DFT results

compound; system; theory; remark; core-level Hf 4f7/2 binding-energy shift (relative to the substrate's own line) [eV]; initial-state part of the Hf 4f7/2 shift (relative to the substrate's own line) [eV]; final-state (screening) part of the Hf 4f7/2 shift (relative to the substrate's own line) [eV]
hydroxylated m-HfO₂(-111) with terminal and bridging OH coverages of 2.3 and 2.3 nm⁻²; "surface Hf atom (bonded to 5 O; 1.6 Å below the adsorbate-free surface's top heavy atom) beside the adsorbed product of the step O-H* + (O)2Hf(NEtMe)2* → (O)3Hf(NEtMe)* + HNEtMe (earlier: Hf(NEtMe)4 binds at O-H and loses NEtMe as HNEtMe, then the grafted group loses NEtMe as HNEtMe to another O-H), adsorbed at an areal density of 0.76/nm²"; r2SCAN ΔSCF on r2SCAN+rVV10 geometries; "its lab check passed, but had no case like this; the product may have lower forms; less sure for a transition metal in a compound"; 0.01; -0.16; 0.17